Formula, Space group, Case, Method, Remark, Result
monoclinic hafnia, P21/c, "sulfur-on-oxygen substitution adjacent to a zirconium-on-hafnium substitution, O site (3 × Hf, 2.04–2.14 Å), q = 0", DFT (r2SCAN), -, "atoms-in-molecules (AIM) charge of one oxygen atom 2.1 Å from the defect's center -1.35 e; avg. Bader charge (2 O sites, 2.2 Å from defect center) -1.33 e; atoms-in-molecules (AIM) charge of one oxygen atom 2.5 Å from the defect's center -1.30 e; atoms-in-molecules (AIM) charge of one hafnium atom 2.7 Å from the defect's center 2.54 e; atoms-in-molecules (AIM) charge of one hafnium atom 2.8 Å from the defect's center 2.54 e; atoms-in-molecules (AIM) charge of one oxygen atom 3.1 Å from the defect's center -1.29 e"
ordered Hf0.5Zr0.5O2, Pc, "nitrogen-on-oxygen substitution adjacent to a tantalum-on-hafnium substitution, polar orthorhombic, layer-by-layer Hf/Zr ordering on (001), defect charge -2, O site (nearest neighbors: 2 Hf at 2.13–2.25 Å, 2 Zr at 2.13–2.26 Å)", DFT (r2SCAN), -, atoms-in-molecules (AIM) charge of one oxygen atom 3.1 Å from the defect's center -1.35 e; atoms-in-molecules (AIM) charge of one oxygen atom 3.2 Å from the defect's center -1.32 e; atoms-in-molecules (AIM) charge of one zirconium atom 3.4 Å from the defect's center 2.43 e; atoms-in-molecules (AIM) charge of one oxygen atom 3.4 Å from the defect's center -1.34 e; atoms-in-molecules (AIM) charge of one oxygen atom 3.6 Å from the defect's center -1.33 e; atoms-in-molecules (AIM) charge of one zirconium atom 3.7 Å from the defect's center 2.65 e
amorphous Al2O3 with 7.2 OH groups/nm², -, "surface O atom (bonded to 2 Al; accepting an H bond from N; 2.4 Å below the adsorbate-free surface's top heavy atom) beside reacted Mo(NtBu)2(NMe2)2 (turned into C12H31MoN4 (with H from the slab, on O)), adsorption density 0.45 nm⁻²", r²SCAN on r²SCAN+rVV10 geometries, "one small patch, and a learned potential made the glass; the surface is metastable, as it has a lower form; other products may be lower", "ground-state q_Bader(O) -1.62 e; net Bader charge of the core-ionized oxygen atom, core-hole charge included -0.92 e"
monoclinic gallium(III) oxide, -, "beryllium-on-gallium substitution adjacent to an indium-on-gallium substitution, -1 charge state, on two gallium sites, the first with 4 oxygen neighbors at 1.84–1.87 Å, the second with 6 at 1.94–2.07 Å", DFT (r2SCAN), -, atoms-in-molecules (AIM) charge of one oxygen atom 3.0 Å from the defect's center -1.39 e; atoms-in-molecules (AIM) charge of one oxygen atom 3.1 Å from the defect's center -1.31 e; atoms-in-molecules (AIM) charge of one oxygen atom 3.2 Å from the defect's center -1.31 e; atoms-in-molecules (AIM) charge of one oxygen atom 3.8 Å from the defect's center -1.31 e; atoms-in-molecules (AIM) charge of one gallium atom 3.9 Å from the defect's center 1.91 e; atoms-in-molecules (AIM) charge of one gallium atom 4.1 Å from the defect's center 1.99 e
hexagonal lanthana, -, "zirconium-on-lanthanum substitution adjacent to a native oxygen interstitial, charge -1, atom: O with 1 Zr at 2.05 Å and 3 La at 2.49 to 2.57 Å, 2.0 Å from the defect", DFT (r2SCAN), -, O Bader charge q (ground state) -1.38 e; change in O Bader charge relative to the perfect crystal -0.02 e
"hydroxylated α-cristobalite SiO2(101) (single silanols, 4.9 OH/nm²)", -, "surface O atom (bonded to Si, and to Zr of the adsorbate; 0.4 Å below the adsorbate-free surface's top heavy atom) beside the adsorbed product of the step O-Zr(NMe2)3* + H → O-Zr(NMe2)2(NMeCH2)* + H2 (earlier: Zr(NMe2)4 binds at O-H and loses NMe2 as HNMe2), adsorption density 0.61 nm⁻²", r²SCAN on r²SCAN+rVV10 geometries, the product may have lower forms, "ground-state q_Bader(O) -1.50 e; net Bader charge of the core-ionized oxygen atom, core-hole charge included -0.86 e"
"hydroxylated anatase TiO2(001), with 4.7 terminal OH per nm²", -, "surface O atom (bonded to H and Ti, and to Ga of the adsorbate; donating an H bond to O; 0.1 Å below the adsorbate-free surface's top heavy atom) beside intact adsorbed GaMe3, coverage 0.78 per nm²", r²SCAN on r²SCAN+rVV10 geometries, the real surface's full reconstruction is left out, "ground-state q_Bader(O) -1.26 e; net Bader charge of the core-ionized oxygen atom, core-hole charge included -0.80 e"
bare monoclinic-phase ZrO2 (-111) substrate, -, "surface O atom (bonded to 2 Zr, and to Hf of the adsorbate; 0.1 Å above the adsorbate-free surface's top heavy atom) beside intact adsorbed HfI4, adsorption density 0.75 nm⁻²", r²SCAN on r²SCAN+rVV10 geometries, -, "ground-state q_Bader(O) -1.28 e; net Bader charge of the core-ionized oxygen atom, core-hole charge included -0.80 e"